compound & space group & case & functional & remark & formation energy [eV] \\
\hline
Mo$_{3}$Fe$_{3}$Al$_{2}$C$_{2}$ & No. 115 & neutral molybdenum-on-iron antisite (Mo$_{Fe}$) (10-fold site), 30-atom host supercell, chemical potentials taken from the elemental phases & GGA-PBE & - & 0.5 \\
Ga$_{3}$AlAs$_{4}$ & No. 38 & neutral arsenic-on-gallium antisite (As$_{Ga}$) (site 1 of 2), 32-atom host supercell, chemical potentials taken from the elemental phases & PET-OMat-S (machine-learned potential) & - & 1.8 \\
Ge$_{5}$Si & No. 8 & neutral germanium vacancy defect (Vac$_{Ge}$) (next to 3 Ge and 1 Si), 30-atom supercell, Si-rich conditions & optB88-vdW & doubtful: it includes the strain energy of another functional's geometry & 2.4 \\
NaLiNb$_{2}$O$_{6}$ & No. 146 & neutral lithium-on-niobium antisite (Li$_{Nb}$) (site 1 of 2), 40-atom host supercell, chemical potentials taken from the elemental phases & SCAN & doubtful: it includes the strain energy of another functional's geometry & 12.1 \\
Bi$_{5}$SbSeTe$_{5}$ & No. 156 & neutral antimony interstitial (Sb$_{i}$), 36-atom host supercell, chemical potentials taken from the elemental phases & PBEsol+D3 & doubtful: it includes the strain energy of another functional's geometry & 2.2 \\
MgAl2S2Se2 & I41md & neutral Al vacancy, 28-atom cell, from the pure elements & MACE-MPA-0+D3(BJ) (machine-learned potential) & - & 5.0 \\
B$_{3}$N$_{2}$P & No. 156 & neutral phosphorus vacancy defect (Vac$_{P}$), 24-atom host supercell, chemical potentials taken from the elemental phases & MACE-MPA-0 (machine-learned potential) & - & -0.2 \\
BiRuO$_{3}$ & No. 161 & neutral bismuth-on-ruthenium antisite (Bi$_{Ru}$), 30-atom host supercell, chemical potentials taken from the elemental phases & GGA-PBE & - & 0.1 \\
HfSnGe$_{2}$O$_{8}$ & No. 35 & neutral hafnium-on-germanium antisite (Hf$_{Ge}$) (site 2 of 2), 24-atom host supercell, chemical potentials taken from the elemental phases & revTPSS & doubtful: it includes the strain energy of another functional's geometry & -5.1 \\
Ni$_{2}$SbTe$_{2}$ & No. 194 & neutral tellurium vacancy defect (Vac$_{Te}$), 30-atom host supercell, chemical potentials taken from the elemental phases & DFT-LDA & doubtful: it includes the strain energy of another functional's geometry & 2.2 \\
Zn3SeTe2 & P3m1 & neutral Zn vacancy (site 4 of 6), 36-atom cell, from the pure elements & DFT-LDA & doubtful: it includes the strain energy of another functional's geometry & 2.2 \\
LaSi$_{2}$TaO$_{8}$ & No. 119 & neutral oxygen vacancy defect (Vac$_{O}$) (site 1 of 2), 36-atom host supercell, chemical potentials taken from the elemental phases & SevenNet-l3i5+D3(BJ) (machine-learned potential) & - & 5.3 \\
HfSnSSe$_{3}$ & No. 156 & neutral selenium vacancy defect (Vac$_{Se}$) (site 2 of 3), 24-atom host supercell, chemical potentials taken from the elemental phases & GGA-PBE & doubtful: it includes the strain energy of another functional's geometry & 1.0 \\
Pb$_{5}$Sn$_{2}$S$_{4}$Se$_{3}$ & No. 5 & neutral lead interstitial (Pb$_{i}$), 28-atom host supercell, chemical potentials taken from the elemental phases & optB88-vdW & doubtful: it includes the strain energy of another functional's geometry & 3.8 \\
beta-ZrNCl & - & neutral interstitial hydrogen atom (H$_{i}$), 24-atom host supercell, chemical potentials taken from the elemental phases & SCAN & doubtful: it includes the strain energy of another functional's geometry & 1.6 \\
HfTaNb$_{4}$N$_{6}$ & No. 6 & neutral nitrogen vacancy defect (Vac$_{N}$) (next to 5 Nb and 1 Ta), 24-atom host supercell, chemical potentials taken from the elemental phases & PET-MAD-S 1.6 (machine-learned potential) & - & 2.0 \\
paraelectric CsH$_{2}$PO$_{4}$ & - & neutral oxygen vacancy defect (Vac$_{O}$) (site 1 of 3), 32-atom host supercell, chemical potentials taken from the elemental phases & SevenNet-l3i5+D3(BJ) (machine-learned potential) & - & 3.4 \\
Cd$_{3}$S$_{2}$Se & No. 156 & neutral selenium vacancy defect (Vac$_{Se}$), 24-atom host supercell, chemical potentials taken from the elemental phases & GGA-PBE & doubtful: it includes the strain energy of another functional's geometry & 2.2 \\
ZnO & No. 136 & neutral zinc vacancy defect (Vac$_{Zn}$), 32-atom supercell, Zn-rich conditions & GGA-PBEsol & doubtful: it includes the strain energy of another functional's geometry & 5.3 \\
W3MoS8 & P-6m2 & neutral W vacancy (site 1 of 2), 36-atom cell, from the pure elements & TPSS & doubtful: it includes the strain energy of another functional's geometry & 5.8 \\
CuGaO$_{2}$ & No. 33 & neutral oxygen vacancy defect (Vac$_{O}$) (site 1 of 2), 32-atom host supercell, chemical potentials taken from the elemental phases & MACE-MPA-0 (machine-learned potential) & - & 3.0 \\
La$_{2}$MgIn$_{9}$ & No. 164 & neutral magnesium interstitial (Mg$_{i}$), 36-atom host supercell, chemical potentials taken from the elemental phases & GGA-PBE & - & 0.4 \\
CdCl2 & - & neutral Cl vacancy in a sheet, 36-atom cell, Cd-rich & DFT-LDA & doubtful: it includes the strain energy of another functional's geometry & 2.2 \\
rutile GeO$_{2}$ & No. 136 & neutral germanium vacancy defect (Vac$_{Ge}$), 24-atom supercell, O-rich conditions & r2SCAN meta-GGA & - & 6.7 \\
GaAlN$_{2}$ & No. 156 & neutral gallium interstitial (Ga$_{i}$), 32-atom host supercell, chemical potentials taken from the elemental phases & GGA-PBEsol & - & 9.1 \\
Ti4Si3Ge & Fmmm & neutral Ge-on-Ti antisite (site 2 of 2), 32-atom cell, from the pure elements & GGA-PBE & - & 1.5 \\
BiSb$_{3}$Te$_{6}$ & - & neutral tellurium vacancy defect (Vac$_{Te}$) (site 6 of 6) in a sheet, 20-atom host supercell, chemical potentials taken from the elemental phases & SCAN & doubtful: it includes the strain energy of another functional's geometry & 1.3 \\
Cu$_{6}$GaSn & No. 187 & neutral copper vacancy defect (Vac$_{Cu}$) (site 2 of 2), 24-atom host supercell, chemical potentials taken from the elemental phases & GGA-PBEsol & - & 0.6 \\
Hf$_{2}$TiC$_{3}$ & No. 164 & neutral interstitial oxygen atom (O$_{i}$), 24-atom host supercell, chemical potentials taken from the elemental phases & WC & doubtful: it includes the strain energy of another functional's geometry & 0.8 \\
LiSbTe2 & R-3m & neutral Li-on-Sb antisite, under -1% of biaxial strain in the (0001) plane (on the ordered crystal's own axes), 28-atom cell, from the pure elements & GGA-PBE & - & -0.7 \\
Ta8C5 & R-3m & neutral Ta vacancy (4-fold site), 26-atom cell, Ta-rich & PET-MAD-S 1.6 (machine-learned potential) & - & 5.0 \\
Mg6As2BiSb & Fmm2 & neutral Mg vacancy (10-fold site), 30-atom cell, from the pure elements & PBE+D3(BJ) & doubtful: it includes the strain energy of another functional's geometry & 0.8 \\